Simulation summary

| Crystal | System | Method | Remark | Reaction energy for uptake of the ligand [eV] |
|---|---|---|---|---|
| YF3 surface with (010) orientation | reaction YCl* + F* + HCl(g) → YCl2* + HF(g) at a top Y atom (originally bonded to 8 F), 1.66 nm² cell | ωB97M-V//r²SCAN+rVV10 | not checked against measurements | 0.07 |
| bare (100) facet of NiO | reaction Ni* + Hhfac(g) → Ni(hfac)* + H* (on O) at a top Ni atom (originally bonded to 5 O), 1.38 nm² cell | ωB97M-V//r²SCAN+rVV10 | not checked against measurements | -2.05 |
| SnF4 surface with (001) orientation | reaction SnCl3* + F* + SiCl4(g) → SnCl4* + SiFCl3(g) at a top Sn atom (originally bonded to 6 F), 1.65 nm² cell | HSE06-D3(BJ)//r²SCAN+rVV10 | not checked against measurements; a state may be metastable | -0.24 |
| α-AlF3(01-12) at its fivefold site | reaction Al(acac)2* + F* + Hacac(g) → Al(acac)3* + HF(g) at a top Al atom (originally bonded to 5 F), 1.92 nm² cell | ωB97M-V//r²SCAN+rVV10 | not checked against measurements; a state may be metastable | 1.37 |
| fluorinated monoclinic ZrO2(-111) surface at a F coverage of 18.0 nm⁻² | reaction Zr(OCH3)2* + F* + Si(CH3)3(OCH3)(g) → Zr(OCH3)3* + SiF(CH3)3(g) at a top Zr atom (originally bonded to already come out onto the surface, 6.4 Å from its site, and has 6 F), in a rebuilt form of the surface, 1.33 nm² cell | rev-vdW-DF2//r²SCAN+rVV10 | not checked against measurements; includes a rearrangement of the surface; the surface has many rebuilt forms, and lower ones may exist; the surface is metastable, as it has a lower form | -0.29 |
| ZnF2 surface with (110) orientation | reaction ZnH* + F* + SiH4(g) → ZnH2* + SiH3F(g) at a top Zn atom (originally bonded to 5 F), 1.65 nm² cell | rev-vdW-DF2//r²SCAN+rVV10 | not checked against measurements; a state may be metastable | 0.14 |
| ZrF4(100) in the β phase | reaction Zr(NMe2)* + F* + HNMe2(g) → Zr(NMe2)2* + HF(g) at a top Zr atom (originally bonded to 6 F), 1.54 nm² cell | ωB97M-V//r²SCAN+rVV10 | not checked against measurements; a state may be metastable | 1.06 |
| fluorinated beta-Ga2O3(010), 11.6 F/nm² | reaction Ga* + F* + HCOOH(g) → Ga(HCOO)* + HF(g) at a top Ga atom (originally bonded to 3 F and 2 O), 1.37 nm² cell | ωB97M-V//r²SCAN+rVV10 | not checked against measurements; the surface is metastable, as it has a lower form | -1.07 |
| bare wurtzite ZnO(10-10) | reaction ZnCl2* + THF(g) → ZnCl2(THF)* at a top Zn atom (originally bonded to 3 O), 1.34 nm² cell | HSE06-D3(BJ)//r²SCAN+rVV10 | not checked against measurements; a state may be metastable | -0.93 |
| ZrF4(-111) in the β phase | reaction Zr(hfac)3* + F* + Hhfac(g) → Zr(hfac)4* + HF(g) at a top Zr atom (originally bonded to 6 F), 1.80 nm² cell | r²SCAN+rVV10 | not checked against measurements; a state may be metastable; crowded by its periodic images | 1.03 |
| amorphous-state AlOF | reaction Al* + F* + Hhfac(g) → Al(hfac)* + HF(g) at a top Al atom (originally bonded to 4 F and 2 O), in a rebuilt form of the surface, 1.39 nm² cell | HSE06-D3(BJ)//r²SCAN+rVV10 | not checked against measurements; a state may be metastable; one site of one small amorphous model | -0.26 |
| fluorinated monoclinic HfO2(-111) surface at a F coverage of 18.3 nm⁻² | reaction Hf* + F* + HI(g) → HfI* + HF(g) at a top Hf atom (originally bonded to already come out onto the surface, 6.3 Å from its site, and has 6 F), in a rebuilt form of the surface, 1.31 nm² cell | ωB97M-V//r²SCAN+rVV10 | not checked against measurements; the surface has many rebuilt forms, and lower ones may exist; the surface is metastable, as it has a lower form | 0.36 |
| amorphous-state HfF4 | reaction Hf* + PMe3(g) → Hf(PMe3)* at a top Hf atom (originally bonded to 6 F), 1.39 nm² cell | r²SCAN+rVV10 | not checked against measurements; one site of one small amorphous model | -1.62 |
| NiF2 surface with (110) orientation | reaction NiCl* + F* + HCl(g) → NiCl2* + HF(g) at a top Ni atom (originally bonded to 5 F), 1.20 nm² cell | rev-vdW-DF2//r²SCAN+rVV10 | not checked against measurements; a state may be metastable; its electronic state is in doubt | -0.20 |
| InF3 surface with (01-12) orientation | reaction In* + F* + Hacac(g) → In(acac)* + HF(g) at a top In atom (originally bonded to 6 F), 1.17 nm² cell | r²SCAN+rVV10 | not checked against measurements | -0.41 |
| NiCl2 surface with (10-14) orientation | reaction Ni* + Cl* + CH3SH(g) → Ni(SCH3)* + HCl(g) at a top Ni atom (originally bonded to 5 Cl), 1.44 nm² cell | HSE06-D3(BJ)//r²SCAN+rVV10 | not checked against measurements | 0.00 |
| LaCl3(10-10) | reaction La* + Cl* + HI(g) → LaI* + HCl(g) at a top La atom (originally bonded to 8 Cl), 1.96 nm² cell | ωB97M-V//r²SCAN+rVV10 | not checked against measurements | -0.06 |
| amorphous-state GaF3 | reaction GaCl* + F* + HCl(g) → GaCl2* + HF(g) at a top Ga atom (originally bonded to 5 F), 1.39 nm² cell | HSE06-D3(BJ)//r²SCAN+rVV10 | not checked against measurements; a state may be metastable; one site of one small amorphous model | -0.21 |
| bare (100) facet of CoO | reaction Co* + Hhfac(g) → Co(hfac)* + H* (on O) at a top Co atom (originally bonded to 5 O), 1.42 nm² cell | RPBE//r²SCAN+rVV10 | not checked against measurements | -0.10 |
| fluorinated α-Al2O3(0001), θ(F) = 10.2 nm⁻² | reaction Al* + F* + Hacac(g) → Al(acac)* + HF(g) at a top Al atom (originally bonded to 3 F and 3 O), in a rebuilt form of the surface, 1.37 nm² cell | r²SCAN+rVV10 | not checked against measurements; the starting site has a lower form; the surface has many rebuilt forms, and lower ones may exist | -1.65 |
| CuCl2(001) | reaction Cu* + pyridine(g) → Cu(py)* (py = pyridine) at a top Cu atom (originally bonded to 4 Cl), 1.67 nm² cell | HSE06-D3(BJ)//r²SCAN+rVV10 | not checked against measurements; a lower magnetic state may exist; a state may be metastable | -0.26 |
| ScF3 (100) facet at its site of sixfold coordination | reaction ScCl* + F* + SiCl4(g) → ScCl2* + SiFCl3(g) at a top Sc atom (originally bonded to 6 F), 1.62 nm² cell | rev-vdW-DF2//r²SCAN+rVV10 | not checked against measurements | -0.27 |
| fluorinated bixbyite In2O3(111), with 3.4 F per nm² | reaction In(Me2amd)* + F* + H(Me2amd)(g) → In(Me2amd)2* + HF(g) (Me2amd = N,N'-dimethylacetamidinate) at a top In atom (originally bonded to 3 O and 3 F), 1.78 nm² cell | RPBE//r²SCAN+rVV10 | not checked against measurements; a state may be metastable | 1.99 |
| (110) face of rutile TiO2 without adsorbates | reaction Ti* + Hacac(g) → Ti(acac)* + H* (on O) at a top Ti atom (originally bonded to 5 O), 1.15 nm² cell | HSE06-D3(BJ)//r²SCAN+rVV10 | not checked against measurements; sensitive to the slab's thickness | -2.29 |